Computed values

r²SCAN gives hexagonal La2Pd2SnP (space group P-6m2, hexagonal) a states at the Fermi level per eV per atom of its element (La 5d) of 0.35, a states at the Fermi level per eV per atom of its element (La 4f) of 0.046, a states at the Fermi level per eV per atom of its element (Pd 4d) of 0.24, a states at the Fermi level per eV per atom of its element (Sn 5s) of 0.016, a states at the Fermi level per eV per atom of its element (Sn 5p) of 0.96 and a states at the Fermi level per eV per atom of its element (P 3p) of 0.066. HSE06 predicts that monoclinic C13H8CuN7S (space group P21/m, monoclinic) has a calculated band gap of 1.35 eV. r²SCAN predicts that Mg3Ti2Al18 (space group Fd-3m) has a wavelength (dip in reflectance) of 610 nm and a reflectance (dip in reflectance) of 68 %. r2SCAN+rVV10 predicts that tetragonal BaAuTeF (space group P4/nmm, tetragonal) has a distance to the next valence band of 0.00 eV. r²SCAN predicts that monoclinic Rb2Gd4Cu4S9 (space group C2/m, monoclinic) has a nearest neighbours (Cu–S) of 2.33 Å, a nearest neighbours (Gd–S) of 2.70 Å and a nearest neighbours (Rb–S) of 3.23 Å. r²SCAN predicts that orthorhombic calcium tellurite (space group Pnma, orthorhombic) has a field gradient Vzz (Ca) of 1.92 ×10²¹ V/m², a field gradient's asymmetry (Ca) of 0.49, a quadrupole coupling size (Ca) of 1.89 MHz, a highest NQR line (Ca) of 0.395 MHz, a field gradient Vzz (Te) of -44.0 ×10²¹ V/m² and a field gradient's asymmetry (Te) of 0.18. r2SCAN+rVV10 gives KHgAs (space group P63/mmc) a sunlight absorbed by an opaque piece of 67 %, a daylight through a 10 nm film of 50 %, a width of hyperbolic range of 0.00 eV and a mean interband ε2 from 800 to 2500 nm of 8.0. r2SCAN+rVV10 gives orthorhombic Cs2RbInP2 (space group Ibam, orthorhombic) an electrons per atom (filled shells, In 5p) of 1.8, an electrons per atom (filled shells, P 3p) of 4.4 and a band centre from the valence band top (filled shells, P 3p) of -1.10 eV. r2SCAN+rVV10 gives triclinic C24H20Br2O6 (space group P-1, triclinic) a volume of 9.8 Å³/atom. r²SCAN gives trigonal TbDyAg2O4 (space group P-3m1, trigonal) a volume of 16.6 Å³/atom. r²SCAN gives monoclinic U2Mo3Ge4 (space group P21/c, monoclinic) a states at the Fermi level of 0.72 per eV per atom. r2SCAN+rVV10 gives AsS (space group C2/m) a hole mass (at 25° from c) of 0.37 m_e, a hole mass (at 15° from [101]) of 0.54 m_e and a hole mass (along b) of 2.0 m_e. r²SCAN predicts that orthorhombic SrTaS3 (space group Pnma, orthorhombic) has a states at the Fermi level of 0.19 per eV per atom. r²SCAN predicts that ScZr2Ga2 (space group P4/mbm) has a mean Bader charge (Sc) of 1.35 e, a mean Bader charge (Zr) of 1.04 e and a mean Bader charge (Ga) of -1.71 e. r²SCAN gives orthorhombic Ta7In (space group Cmmm, orthorhombic) a states at Fermi level with spin-orbit coupling of 0.75 per eV per atom. r²SCAN gives monoclinic Na3Cr2SbS6 (space group C2/m, monoclinic) a magnetisation of 0.30 T.